- wurtzite aluminum nitride, titanium-silicon pair (Ti_{Al}–Si_{Al}), charge 0, spin 1, about C1 symmetry, nucleus: Al with 4 N at 1.83 to 1.97 Å, 3.14 Å from the atom with the most spin: PBEsol on HSE06 geometries ²⁷Al quadrupolar coupling constant 5.85 MHz, local spin population from Voronoi analysis 0.009 electrons
- alpha-alumina in R-3c, sodium dopant on an aluminum site (Na_{Al}), charge 0, spin 1, about C1 symmetry, nucleus: Al with 6 O at 1.78 to 2.03 Å, 1.96 Å from the atom with the most spin, mean of 2 alike: r2SCAN on HSE06 geometries ²⁷Al quadrupolar coupling constant 4.45 MHz, local spin population from Voronoi analysis -0.006 electrons